1. In3AlAs4 (space group P-43m), Bi on Al's site, an ordered alloy, with the pure elements as reservoirs: rev-vdW-DF2 with HSE06 band edges (remark: not checked against measurements) defect formation energy at mid-gap 2.20 eV, energetically most favorable charge state, Fermi level halfway between VBM and CBM 1 e
2. Nb (space group Im-3m), interstitial Mn: optB86b-vdW on r2SCAN geometries (remark: not checked against measurements) heat of solution of Mn from bulk manganese 2.45 eV